Computed values

## InIrO [No. 129]
DFT (r2SCAN) results
calculated density: 11.57 g/cm3
decomposition energy (negative if stable): 476 meV/atom
cohesive energy (E_coh): 4.72 eV per atom
DOS at the Fermi level: 0.60 per eV per atom